| compound | symmetry | case | theory | remark | result |
|---|---|---|---|---|---|
| electron-impact ion-pair formation from gas-phase CHFI giving CHI⁺ and F⁻ | - | - | CCSD(T)//ωB97X-D3(BJ) | not checked against measurements | reaction threshold energy from thermochemistry at 0 K 9.92 eV |
| non-crystalline In–Ga–Zn oxide with [In]:[Ga]:[Zn] = 1:2:1 | - | O atom (bonded to 2 Ga and 1 Zn; 2.55 Å from the defect) at interstitial H (charge -1; as a hydroxyl; nearest metals Zn at 2.5 Å, Zn at 2.5 Å, Zn at 2.5 Å, Ga at 3.2 Å and Ga at 3.2 Å) | r2SCAN | such values missed their lab check; a learned potential made the glass; metals trap two of the electrons, and in HSE06 such forms are almost never as stable as charge +1; includes a lasting rearrangement of the glass | ¹⁷O quadrupolar coupling constant C_Q 4.96 MHz; EFG asymmetry parameter η 0.79 |
| HLiPd | P4/mmm | r²SCAN geometry | PBEsol + Boltzmann transport with a constant mean free path | the same calculation in r2SCAN missed its lab check | Hall carrier concentration n_H at 295 K (from the magnitude of the mean R_H) 6.75 ×10²² cm⁻³; ratio of Hall mobility to mean free path (in nm) at 295 K 0.631 cm2/V·s |
| NiAl | Pm-3m | (430) surface, unreconstructed, vicinal to (110), lowest-energy edge termination in PBEsol at midway chemical potentials, whose least coordinated atom is Al with 8 neighbours, with 0.5 more Al atoms per period than the crystal and its terraces would have | PBEsol | not checked against measurements | specific surface energy (chemical potentials midway between the pure elements' limits) 1.9 J/m2 |
| gaseous RuFCl3⁻ | - | quartet, anion of: trichlorofluororuthenium | ωB97M-V//ωB97X-D3(BJ) | - | electronic energy of the sextet state with respect to the quartet state 0.45 eV |
| pair of neutral Al and I atoms in vacuum | - | lowest electronic state found, relative to the separated-atom limit | scalar-relativistic LDA | not checked against measurements | interatomic potential at 0.6 Å 764.5 eV; interatomic potential at 0.7 Å 469.6 eV; interatomic potential at 0.8 Å 288.8 eV; interatomic potential at 0.9 Å 182.3 eV; interatomic potential at 1 Å 119.4 eV; interatomic potential at 1.1 Å 80.64 eV |
| am-SiO2 with a surface OH concentration of 4.1 per nm² | - | surface O atom (bonded to Si; accepting 2 H bonds from O; 0.6 Å below the adsorbate-free surface's top heavy atom) beside reacted 1,3-dimethylimidazol-2-ylidene (turned into C5H9N2 (with H from the slab, with no bond to the surface)), surface coverage 0.69 nm⁻² | r2SCAN+rVV10 | one small patch, and a learned potential made the glass; the surface is metastable, as it has a lower form; other products may be lower | d_O-Si 1.57 Å; shortest d(H···A) of the accepted O–H···A hydrogen bonds 1.41 Å |
| low-density a-InGaZnO4 (ρ = 5.24 g/cm³) | - | O atom (bonded to 2 In and 1 Ga; 3.82 Å from the defect) at an O vacancy holding one H (charge -1; as H on metal; the missing O was bonded to 2 In and 2 Zn; nearest metals In at 1.5 Å, In at 2.1 Å, Zn at 2.5 Å, Zn at 2.6 Å and Ga at 3.9 Å) | LAK on r2SCAN geometries | such values missed their lab check; a learned potential made the glass; metals trap two of the electrons, and in HSE06 such forms are almost never as stable as charge +1 | ¹⁷O quadrupolar coupling constant C_Q 4.24 MHz |
| reaction SiF4 + NH3 → HF + SiF3(NH2) in aqueous solution | - | 1 M undissociated species in pure water, implicit solvent only | DLPNO-CCSD(T)/CBS//B3LYP-D4 plus ωB97M-V/SMD solvation | checked against only a few measurements; the continuum hydrates HF too weakly | ΔG of reaction (25 °C) 47.5 kJ/mol |
| wurtzite GaN | P63mc | Ga_{N}, charge +3, spin 1/2, about Cs symmetry, nucleus: Ga with 3 N at 1.89 Å, 3.38 Å from the atom with the most spin | DD-PBE0 on HSE06 geometries | this charge is never the stable one; the isotropic part lacks core polarization | A_iso(⁶⁹Ga) 32.4 MHz; axial hyperfine coupling constant b of ⁶⁹Ga (with A∥ = a + 2b) 6.57 MHz |
| gaseous AlF(OH)2⁺ | - | doublet, cation of: fluorodihydroxoaluminium | ωB97X-D3(BJ) | - | zero point energy (ZPE) 0.775 eV; lowest normal-mode frequency (harmonic) 166 cm^-1; highest harmonic vibrational frequency 3800 cm^-1 |
| decomposition of surface-bound CFCOH to surface-bound CFCO and hydrogen adatom on Ru(0001) | - | - | rev-vdW-DF2 | - | TS O···H distance (bond cleavage) 1.36 Å; rigid-slab imaginary frequency at the first-order saddle point, given as a positive number 1468 cm^-1; q_Bader(ads) at the TS -0.81 e; ZPE(TS) − ZPE(reactant state) -0.24 eV |